Calculated properties

According to rev-vdW-DF2, the acac* → CH3CCHC(CH3)O* + O* step on an Al-terminated Ni2Al3(10-11) slab (acac: acetylacetonate) (remark: this method missed its lab check) has an activation barrier from the adsorbed reactant of 0.26 eV.

According to PBE0-D4//rev-vdW-DF2, Au(PCl3)Cl in the solid state (molecular crystal, space group P21/c, 4 formula units per primitive cell) (remark: the same calculation in rev-vdW-DF2 missed its lab check on differences between like compounds; melting and decomposition are ignored) has a log10 of the vapor pressure in Pa (25 °C) of -2.7, a log10 of the vapor pressure in Pa (75 °C) of -0.3, a log10 of the vapor pressure in Pa (125 °C) of 1.6, a log10 of the vapor pressure in Pa (175 °C) of 3.0 and a sublimation temperature at a vapor pressure of 1 Torr of 416 K.

According to r²SCAN+rVV10, a 6-atom iridium cluster supported on fluorinated α-Al2O3(0001) at a bridging fluorine coverage of 15.3 nm⁻² (lowest form found, unreacted with the surface) (remark: this method missed its lab check) has a binding energy per atom against isolated adatoms (positive if bound) of 3.83 eV, an energy to detach one atom as an isolated adatom of 5.49 eV, an energy per atom relative to the bulk metal of 3.49 eV, a binding energy per atom against free atoms (positive if bound) of 4.09 eV, an energy to split into adsorbed clusters of 4 and 2 atoms of 5.90 eV and an energy to split into adsorbed clusters of 3 and 3 atoms of 7.13 eV.

According to a mean-field microkinetic model on rev-vdW-DF2 (worse than guessing on published processes), thermal ALD of MoSi2 on the Si-terminated MoSi2(10-11) surface of the hexagonal phase, with MoOCl4, SiH4 and H2 as first, second and third reactants (doses: 10 Pa for 2 s then 100 Pa for 10 s then 100 Pa for 10 s, with 5 s purges) (remark: this model missed its lab check; some by-products' volatility is assumed; whether it grows is reversed if a metal atom can join or leave the film with one halogen; saturation is unsure, as dense layers rebuild the surface; no growth of MoSi2, with solid SiO2 favoured; that may be false, as this functional puts deposition too far uphill; the amount may depend on the film's assumed reach) has a net Mo growth per cycle (100 °C) of 0.00 atoms/nm² and a net Si growth per cycle (100 °C) of 0.00 atoms/nm².

At the HISS + one-dimensional multiphonon theory with HSE06 coupling level, iridium on the gallium site (Ir_Ga) in ZB GaAs (net spin 0 μB at charge +2 and 1 μB at charge +1) (remark: such values missed their lab check badly, and real capture can be far faster) shows a direct multiphonon capture cross-section at 300 K (hole capture at charge +1) of 2e-15 cm².

According to r²SCAN ΔSCF on r²SCAN+rVV10 geometries, a surface Ga atom (bonded to 3 O, and to 2 F of the adsorbate; 1.5 Å below the adsorbate-free surface's top heavy atom) beside reacted MoF6 (split into F5MoO (with O from the slab, on Ga) and F (on Ga)) on hydroxylated (010) face of beta-Ga2O3 bearing 5.8 terminal and 5.8 bridging OH groups per square nanometer (coverage 0.73 per nm²) (remark: its lab check passed, but had no case like this; its calibration, in a metal, may not carry over; other products may be lower) has a core-level Ga 2p3/2 binding energy (from the vacuum level of the adsorbate-free surface, calibrated to one measured line) of 1122.90 eV.

According to rev-vdW-DF2, the reaction Al(C2H5)2(dmap)* → Al(C2H5)2* + dmap* on Al/Cu-terminated η2-CuAl(001) (axes b < c < a) (dmap: 1-dimethylamino-2-propoxide) (remark: this method missed its lab check; no saddle was found on the path) has an energy of the proposed path's top above the adsorbed reactant of 0.89 eV and an energy of the proposed path's top relative to the gas-phase reactant of -1.23 eV.

According to harmonic transition-state theory on optB88-vdW//rev-vdW-DF2, the reaction Cu(hfac)(vtms)* → Cu(hfac)* + vtms* on Cu(111) (hfac: hexafluoroacetylacetonate, vtms: vinyltrimethylsilane, SiC5H12) (remark: the same calculation in rev-vdW-DF2 missed its lab check on barriers; only an estimate, as no saddle converged) has a log10 of the forward rate constant in s⁻¹ (200 °C) of 4.6, a log10 of the forward rate constant in s⁻¹ (300 °C) of 5.9, a log10 of the forward rate constant in s⁻¹ (400 °C) of 6.9, a log10 of the backward rate constant in s⁻¹ (300 °C, per site at unit coverages) of 10.7 and a log10 of the reaction probability per collision from the gas (300 °C) of 0.0.